DFT results

An In atom (bonded to 6 O; 3.98 Å from the defect) at an O vacancy holding one H (charge +1; as H on metal; the missing O was bonded to 3 In; nearest metals In at 2.0 Å, In at 2.3 Å, In at 3.4 Å, In at 3.6 Å and In at 3.8 Å) in amorphous oxide of In and Zn in the atomic ratio 2:1 was studied in LAK on r²SCAN geometries (remark: such values missed their lab check, which had only other elements; a learned potential made the glass; the sign means little, as η is near 1), where its ¹¹⁵In quadrupolar coupling constant C_Q equals 181 MHz.